pseudomorphic zinc monolayer on copper (100); r2SCAN+rVV10 (remark: the added element's arrangement is assumed); E<sub>vac</sub> − E<sub>F</sub> 4.53 eV